Calculated properties

When TaZr3Si4 (tantalum zirconium silicide) (#6) is calculated with MACE-MPA-0 (machine-learned potential), the E_f is -0.8 eV per atom.

When Ni substituting for Cu in theta-CuGa2 (P4/mmm) (1 in 8) is calculated with PET-OMat-S (machine-learned potential), the ΔE_sub is -0.8 eV.

We ran DFT-PBEsol on ReMo2O9 (rhenium molybdenum oxide) (#164) (remark: doubtful: it includes the strain energy of another functional's geometry) and found that its E_f is -1.9 eV per atom.

We ran vdW-DF-cx on the (010) intermetallic NiCu2 surface (#71) (7.0 Å thick film) and found that its calculated band gap Eg is 0.0 eV.

When ordered Cs0.75Rb0.25AsO2 (#6) is calculated with MACE-MPA-0+D3(BJ) (machine-learned potential), the compression modulus is 19 GPa.

We ran HSE03 on the La_{Ce} defect in ceria (CeO2) (#225) (substituted fraction x = 1/8) (remark: doubtful) and found that its total spin magnetic moment of the cell is 0.250 μ_B and its largest local spin magnetic moment μ_spin is 0.019 μ_B.

We ran PBE+D3(BJ) on the neutral V_{Al} defect in aluminum nitride (+2.4% biaxial (0001) strain, 48-atom supercell, N-rich conditions) (remark: doubtful: it includes the strain energy of another functional's geometry) and found that its energy of formation is 6.4 eV.

We ran SevenNet-l3i5 (machine-learned potential) on the (11-20) ordered Ga0.5Al0.5As0.5Sb0.5 surface (#156) (6.3 Å thick film) and found that its surface energy σ is 0.4 J m-2.